DFT results

Formula & Symmetry & Case & Functional & Remark & Result \\
\hline
Sc2Si & Cmcm & on the lattice of Y2Si & optB88-vdW & - & density of states within about 0.2 eV of the Fermi level 0.850 states/eV per atom \\
AlInZn$_3$ & P6$_3$mc, no. 186 & - & hybrid DFT (HSE06) & doubtful: the k-mesh, or the interpolation on it, may be too coarse & density of states within about 0.2 eV of the Fermi level 0.279 states/eV per atom \\
TiNbMo4 & F-43m & - & PBEsol+SOC & - & density of states within about 0.2 eV of the Fermi level 0.816 states/eV per atom \\
NbTi$_3$C$_2$N$_2$ & P4mm, no. 99 & on the lattice of Ti3VC2N2 & optB86b-vdW & - & density of states within about 0.2 eV of the Fermi level 0.368 states/eV per atom \\
PtAu & Pmmn, no. 59 & - & vdW-DF3-opt1 & - & density of states within about 0.2 eV of the Fermi level 0.959 states/eV per atom; mean Fermi velocity 3.609 10⁵ m/s \\
SrZnSi & P63/mmc & - & rev-vdW-DF2 & - & density of states within about 0.2 eV of the Fermi level 0.237 states/eV per atom \\
SnCrO$_2$ & P6$_3$/mmc, no. 194 & +1.5% biaxial strain in the (11-20) plane & DFT (PBEsol) & doubtful: the average over energy may be far from the value at the Fermi level itself, and can even change the other way & density of states within about 0.2 eV of the Fermi level 0.169 states/eV per atom; spin polarisation near the Fermi level 42.34 % \\
CuLaGe$_3$ & I4mm, no. 107 & - & DFT (r2SCAN) & - & density of states within about 0.2 eV of the Fermi level 0.324 states/eV per atom; Drude plasma energy (mean over directions) 5.807 eV; Drude plasma energy (in the basal plane) 6.840 eV; Drude plasma energy (along c) 2.758 eV; resistivity times mean free path, ρλ (mean over directions) 13.78 10⁻¹⁶ Ω m²; resistivity times mean free path, ρλ (in the basal plane) 10.25 10⁻¹⁶ Ω m² \\
RuTi$_2$ & P$\bar{3}$m1, no. 164 & - & PBEsol+SOC & - & density of states within about 0.2 eV of the Fermi level 1.001 states/eV per atom; largest spin moment on one atom 0.792 μB; largest orbital moment on one atom, in size 0.019 μB \\
LiCa$_2$SrBa & P4/mmm, no. 123 & on the lattice of BaSrCa2Cu & PBEsol+D3(BJ) & - & density of states within about 0.2 eV of the Fermi level 1.463 states/eV per atom \\
Al$_3$RhHf$_2$ & R$\bar{3}$m, no. 166 & - & M06-SX & - & density of states within about 0.2 eV of the Fermi level 0.396 states/eV per atom \\
CuAu$_2$SbSe$_4$ & I$\bar{4}$2m, no. 121 & at 1.5 GPa & hybrid DFT (HSE06) & - & density of states within about 0.2 eV of the Fermi level 0.046 states/eV per atom \\